{"compound": "Bi4Au2Sr(110) surface", "space_group": "P42/mnm, #136", "method": "DFT (r2SCAN)", "energy of adsorption of OH (r²SCAN meta-GGA) [eV]": 0.04, "energy of adsorption of OOH (r²SCAN meta-GGA) [eV]": 2.93, "r2SCAN adsorption energy difference (OH minus OOH) [eV]": -2.892}
{"compound": "InZnAsTe", "space_group": "Pmn21, #31", "method": "hybrid DFT (HSE06)", "theoretical minimum direct band gap [eV]": 1.23, "theoretical electronic band gap E_g with SOC included [eV]": 1.03}
{"compound": "Ta8Sn", "space_group": "R-3", "system": "(01-12) surface", "method": "DFT (r2SCAN)", "surface energy γ [J m-2]": 2.45}
{"compound": "Hf7CaBaO16", "space_group": "R3, #146", "method": "r2SCAN0", "theoretical bandgap energy [eV]": 7.14}
{"compound": "HgZnSn2Sb4", "space_group": "I-4", "system": "(100) surface", "method": "r2SCAN+rVV10", "valence band maximum below the vacuum level [eV]": 4.94}
{"compound": "ZrSc2O", "space_group": "Cmmm, #65", "method": "r2SCAN+rVV10", "net magnetization [μB/atom]": 0.00}
{"compound": "AlCo28", "space_group": "I-43m, #217", "system": "dilute solid solution of copper", "method": "DFT (r2SCAN)", "dissolution energy of copper [eV]": 0.26, "solution energy of Cu at the solubility limit [eV]": 0.26, "relaxation volume of the Cu solute [Å3]": -1.2, "enthalpy of solution at saturation relative to that from the pure element [eV]": 0.00}
{"compound": "infinite-layer NiLaO2(001) surface", "method": "DFT (r2SCAN)", "energy of adsorption of H2O (r²SCAN meta-GGA) [eV]": -0.96, "energy of adsorption of NH3 (r²SCAN meta-GGA) [eV]": -0.84, "r2SCAN adsorption energy difference (H2O minus NH3) [eV]": -0.116}
{"compound": "La2SbN", "space_group": "P4/nmm, #129", "method": "r2SCAN+rVV10", "crystallographic density D_x [g/cc]": 6.40, "E_compound − E_competing phases [meV/atom]": -39, "cohesive energy of the solid [eV atom⁻¹]": 5.62}
{"compound": "LaNi4Rh", "space_group": "Cmmm", "method": "DFT (r2SCAN)", "bulk modulus [GPa]": 153}
{"compound": "Pb5Bi4", "space_group": "C2/m", "method": "HSE06 with spin-orbit coupling", "theoretical bandgap energy [eV]": 0.00}
{"compound": "YCrB2O6", "space_group": "R-3, #148", "method": "DFT (r2SCAN)", "remark": "the magnetic order is undecided", "largest atomic magnetic moment [μB]": 2.46, "net magnetization [T]": 0.00, "energy by which FM order is favored over the best competing order [meV per magnetic atom]": 0.0}
{"compound": "marcasite-type RuSb2", "method": "r2SCANh", "net magnetization [μB/atom]": 0.00}
{"compound": "GeSb2Se4", "space_group": "R3m, #160", "method": "r2SCAN+D4", "net magnetization [μB/atom]": 0.00}
{"compound": "IrNiMg(211) surface", "space_group": "Imma, #74", "method": "DFT (r2SCAN)", "surface energy γ [J m-2]": 1.92}
{"compound": "In2SrO4", "space_group": "P6322, #182", "method": "hybrid DFT (HSE06)", "theoretical minimum direct band gap [eV]": 2.40, "theoretical electronic band gap E_g with SOC included [eV]": 2.39, "expt.": "In2SrO4 (tunnel structure, Pnma): band gap = 3.6 eV"}